Calculated properties

GFN1-xTB (tight binding) gives ordered Sn0.25Si0.25Ge0.5 [R3m, #160] (under biaxial strain of -3% in the (0001) plane) a strain energy of 18.18 meV/atom and a mean in-plane stress σ∥ (positive = tensile) of -3.784 GPa.
PBEsol gives orthorhombic GaLaO3 [Pnma, #62] (shear strain of +1.5% between the [001] and [010] directions) a strain energy of 0.778 meV/atom and a shear stress σs of 1.415 GPa.
GFN1-xTB (tight binding) gives Ge5Sn [Imm2, #44] (+4.5% biaxial strain in (010), no Poisson relaxation) a strain energy of 45.22 meV/atom and a mean in-plane stress σ∥ (positive = tensile) of 5.528 GPa.
PBEsol gives In2O3 [Pbcn] (+3% biaxial strain in the (010) plane) a strain energy of 17.95 meV/atom and a mean in-plane stress σ∥ (positive = tensile) of 7.437 GPa.